According to r²SCAN on HSE06 geometries, a pair made of a substitutional Sr impurity at the Hf site and an O vacancy in ordered Hf<sub>0.5</sub>Zr<sub>0.5</sub>O<sub>2</sub> (Pc) (polar orthorhombic phase, Hf and Zr in alternate (001) planes, charge -1, spin 1/2, on the O site with 2 Hf and 1 Zr at a mean 2.11 Å, about C1 symmetry, nucleus: O with 2 Hf at 2.04 to 2.26 Å and 2 Zr at 2.15 to 2.27 Å, 5.48 Å from the atom with the most spin) (remark: in a test radical the isotropic part was over 25% off the all-electron value) has a ¹⁷O isotropic hyperfine coupling constant of -9.78 MHz and a uniaxial hyperfine constant b of the oxygen-17 nucleus (A∥ = a + 2b) of -1.52 MHz.
According to LAK on r²SCAN geometries, an O atom (bonded to 2 Ga and 1 Zn; 3.03 Å from the defect) at interstitial H (charge -1; as H on metal; nearest metals Zn at 1.7 Å, Zn at 2.0 Å, In at 2.4 Å, In at 2.8 Å and Ga at 3.6 Å) in a-In–Ga–Zn–O with cation ratio In:Ga:Zn = 2:3:1 (remark: such values missed their lab check; a learned potential made the glass; usually not the lowest form at this charge; includes a lasting rearrangement of the glass) has a ¹⁷O NMR quadrupolar coupling parameter C_Q of 4.13 MHz.
At the harmonic transition-state theory on rev-vdW-DF2 level, the reaction Mo((CH3)3CN)2(N(CH3)2)2* → Mo((CH3)3CN)2(N(CH3)2)* + N(CH3)2* on Mo/Si-terminated tetragonal MoSi2(110) (remark: this method missed its lab check on barriers; only an estimate, as no saddle converged) shows a log10(k<sub>f</sub>/s⁻¹) at 200 °C of 8.3, a log10(k<sub>f</sub>/s⁻¹) at 300 °C of 9.3, a log10(k<sub>f</sub>/s⁻¹) at 400 °C of 10.0, a log10 of the reverse reaction rate per site in s⁻¹ at unit coverages and 300 °C of -2.0 and a log10 γ at 300 °C, γ = reaction probability per gas-surface collision of 0.0.
At the rev-vdW-DF2//r²SCAN+rVV10 level, the reaction CoCp(CO)2 → Co(C5H5)(CO)* + CO* (dissociative adsorption) on clean niobium (110) surface (1.23 nm² supercell) (remark: r2SCAN+rVV10 missed its lab check on barriers; a higher saddle may lie on the way) shows a forward reaction barrier from the adsorbed state of 0.54 eV, a relative energy of the transition state (zero = separated reactants) of -4.73 eV and a barrier for the reverse reaction of 0.33 eV.
According to PBEsol on HSE06 geometries, a substitutional Cr impurity at the Zn site in wurtzite zinc monoxide (charge +1, spin 3/2, about Cs symmetry, nucleus: Zn with 4 O at 1.95 to 1.99 Å, 3.32 Å from the atom with the most spin, mean of 2 alike) (remark: the isotropic part lacks core polarization) has an isotropic hyperfine coupling constant of ⁶⁷Zn of 7.62 MHz and a ⁶⁷Zn dipolar hyperfine coupling T (A∥ = a<sub>iso</sub> + 2T) of 0.21 MHz.
At the HSE06 on r²SCAN geometries level, an O atom (bonded to 4 In; 2.66 Å from the defect) (the higher in coupling of 2 such) at an O vacancy with one H 3.1 Å away (charge -1; as H on metal; the missing O was bonded to 4 In; the metals nearest to the vacant site are In at 1.7 Å, In at 1.9 Å, In at 2.2 Å, In at 3.1 Å and In at 3.7 Å) in a-In–Ga–Zn–O with cation ratio In:Ga:Zn = 10:1:1 (remark: such values missed their lab check; a learned potential made the glass; it may ionize in a larger cell; metals trap two of the electrons, and in HSE06 such forms are almost never as stable as charge +1) shows a ¹⁷O NMR quadrupolar coupling parameter C_Q of 2.74 MHz.
According to r²SCAN on r²SCAN+rVV10 geometries, a C atom (in C6H18N3Zr; bonded to 3 H and N; C-N 1.47 Å) of the adsorbed product of the step Zr(NMe2)4 → Zr(NMe2)3* + NMe2* on adsorbate-free Ge(100) with buckled Ge-Ge dimers in a p(2×2) arrangement (adsorbed at an areal density of 0.78/nm²) (remark: the product may have lower forms) has an initial-state Bader charge of C (no core hole) of 0.33 e, a C Bader charge (core-hole state, incl. hole charge) of -0.82 e and a ΔN<sub>Bader</sub> of the adsorbate (core-hole state minus ground state, overestimates charge transfer) of 0.26.
At the HSE06-D3(BJ)//r²SCAN+rVV10 level, the etch step (*N)2SiF2 + PF5(g) → (*N)SiF3 + *N(PF4) (PF5 breaking the Si-N back bond; once the site has reacted with 1 HF; the site also has a dative bond to *NH2) on NH<sub>2</sub>/NH-terminated β-Si<sub>3</sub>N<sub>4</sub>(0001) (6.0 NH<sub>2</sub>/nm², 6.0 NH/nm²) (cell area 1.50 nm²) (remark: not checked against measurements) shows a reactant adsorption energy (negative if bound) of -0.18 eV and a relative energy of the product (separated reactants = 0) of 0.68 eV.